DFT results

[HSE06] Al3As4InSeZn (R3m, #160): formation enthalpy = -0.6 eV per atom
[r²SCAN] CrTiNbO6 (P-421m): cell volume per atom = 11 Å^3/atom
[r2SCAN+rVV10 with independent particles and HSE06's gap, at long wavelengths] MgP4Te (Pmn21): independent-particle birefringence Δn in the long-wavelength limit = 0.749, long-wavelength refractive index (IPA) = 3.43
[r²SCAN] hcp Ag: formation enthalpy = 0.0 eV per atom
[r²SCAN] Mn3Al5 (I4/mmm): net spin moment = 0.3 μB per atom
[r2SCAN+DMFT at 600 K with no U on the anions and a fixed double counting, paramagnetic, from the conductivity under 0.5 eV] Fe9Ga2Ge3Te8 (P-6m2): DMFT plasma frequency from the optical conductivity below 0.5 eV = 2.49 eV
[r2SCAN with the gap of HSE06, with independent particles] α-AgMgSb: imaginary refractive index k of the film at 365 nm = 3.56, 365 nm refractive index (RI) of the film = 3.14
[r2SCAN+rVV10] Zn2SnGeN4 (I-42m), temperature: 300: lattice thermal conductivity along the most conductive direction at room temperature (BTE, r2SCAN) = 52.23 W/m-K, isotopically pure average lattice thermal conductivity at room temperature (r2SCAN, BTE) = 57.18 W/m-K, 4-phonon to total scattering rate ratio for heat-carrying modes (phonon BTE, r2SCAN, 300 K) = 3.9 %, mean free path above which phonons carry half of the heat at room temperature (Boltzmann transport, r²SCAN) = 275.6 nm, lattice thermal conductivity κa at room temperature from r2SCAN BTE calculations = 52.23 W/m-K, lattice thermal cond. κ_latt ∥ b (T = 300 K, r2SCAN, Boltzmann eq.) = 52.23 W/m-K